DFT results

With the study of adsorption in HSE06 (starting from r²SCAN's structures), we obtain for a (0001) slab of iron aluminum oxide (FeAlO3) (R-3) an adsorption energy of OH by HSE06 of 1.33 eV. With the study of adsorption in HSE06 (starting from r²SCAN's structures), we obtain for huntite-type LaFe3(BO3)4(01-12) an adsorption energy of OH by HSE06 of 1.56 eV. With the study of adsorption in HSE06 (starting from r²SCAN's structures), we obtain for the (100) surface of In2Mo3O12 (Pbcn) an adsorption energy of OH by HSE06 of 2.40 eV.